We ran DFT-PBEsol on the band of the bend of OH bonded to Si (mixed with the Si-O stretch of OH bonded to Si; motion of the slab's own bonds; the lower in wavenumber of 2 such; 2 modes per cell) at the reacting site before the step O-HfCl3* + glycol → O-HfCl2(OCH2CH2OH)* + HCl (earlier: HfCl4 binds at O-H and loses Cl as HCl) on α-cristobalite SiO2(101) with a single-silanol density of 4.9 nm⁻² (cell area 1.6 nm²) (remark: not checked against measurements; less sure, as it couples to atoms that were held) and found that its infrared intensity I⊥ (per cell, field perpendicular to the surface plane) is 62 km/mol.
When the band of the bend of OH bonded to two Hf (the 2nd highest in wavenumber of 4 such; one mode per cell) at the reacting site before the step O-H* + O-MoO2Cl* → (O)2MoO2* + HCl (earlier: MoO2Cl2 binds at O-H and loses Cl as HCl) on hydroxylated monoclinic HfO2(-111), with 2.3 terminal OH and 2.3 bridging OH per nm² (1.3 nm² cell) is calculated with DFT-PBEsol (remark: not checked against measurements; other bonds also changed, which the equation doesn't show), the infrared intensity I⊥ (per cell, field perpendicular to the surface plane) is 1.6 km/mol.
We ran rev-vdW-DF2 on the band of the bend of CH bonded to two C and Ru (the 5th highest in wavenumber of 7 such; one mode per cell) at the reacting site after the step Ru(chd)(CO)3 → Ru(chd)(CO)2* + CO (chd = 1,3-cyclohexadiene) on β-Si3N4(0001) with NH2 and NH coverages of 6.0 and 6.0 nm⁻² (cell area 1.5 nm²) (remark: not checked against measurements; the product may have lower forms) and found that its infrared intensity I⊥ (per cell, field perpendicular to the surface plane) is 0.3 km/mol.
We ran DFT-PBEsol on the band of the symmetric Zr-O stretch of OH bonded to In and Zr (one mode per cell) at the reacting site after the step O-ZrCl3* + H2O → O-ZrCl2(OH)* + HCl (earlier: ZrCl4 binds at O-H and loses Cl as HCl) on amorphous InGaZnO4 with 6.9 OH per nm² (1.2 nm² cell) (remark: not checked against measurements; one small patch, and a learned potential made the glass; other bonds also changed, which the equation doesn't show; the product may have lower forms; less sure, as it couples to atoms that were held; rough, from few k-points) and found that its integrated IR absorption intensity per cell, summed over both in-plane polarisations is 220 km/mol.
We ran r2SCAN+rVV10 on the band of the N-C stretch of CH3 bonded to N (mixed with the N-C stretch of CH2 bonded to C and N; the higher in wavenumber of 2 such; 3 modes per cell) at the reacting site after the step O-H* + Hf(NEtMe)4 → O-Hf(NEtMe)3* + HNEtMe on Ge(100)-(2×1), with one OH and one H on each dimer, and every OH on the same side of the row (1.3 nm² cell) (remark: not checked against measurements; the product may have lower forms) and found that its infrared intensity I⊥ (per cell, field perpendicular to the surface plane) is 41 km/mol.
When the band of the bend of CH bonded to two C (the 7th highest in wavenumber of 7 such; one mode per cell) at the reacting site after the step Si-H* + CoCp2 → Si-C5H5* + CoH(C5H5) on 2×1-reconstructed (100) face of silicon with one hydrogen atom chemisorbed on every dimer atom (cell area 1.2 nm²) is calculated with DFT-PBEsol (remark: not checked against measurements; the product may have lower forms), the infrared intensity I⊥ (per cell, field perpendicular to the surface plane) is 1.1 km/mol.
We ran rev-vdW-DF2 on the band of the bend of OH bonded to two Al and Ru (the 2nd highest in wavenumber of 3 such; one mode per cell) at the reacting site after the step O-H* + RuCp2 → O-Ru(C5H5)* + CpH on hydroxylated α-Al2O3(0001), with 15.3 bridging OH per nm² (1.4 nm² cell) (remark: not checked against measurements; the product may have lower forms) and found that its infrared intensity I⊥ (per cell, field perpendicular to the surface plane) is 17 km/mol.
When the band of the rock of CH3 bonded to Si (mixed with the rock of CH3 bonded to Mo and Si; the lower in wavenumber of 2 such; one mode per cell) at the reacting site after the step SiHMe3 → SiMe3* + H* on pristine Mo(110) slab (cell area 1.1 nm²) is calculated with rev-vdW-DF2 (remark: not checked against measurements; the product may have lower forms), the infrared intensity I⊥ (per cell, field perpendicular to the surface plane) is 0.4 km/mol.
We ran r2SCAN+rVV10 on the band of the C-H stretch of CH3 bonded to three Ru (one mode per cell) at the reacting site before the step Me* + H* → CH4 (earlier: CH4 dissociates at a bond to H) on bare Ru(0001) (1.0 nm² cell) (remark: not checked against measurements) and found that its infrared intensity I⊥ (per cell, field perpendicular to the surface plane) is 0.0 km/mol.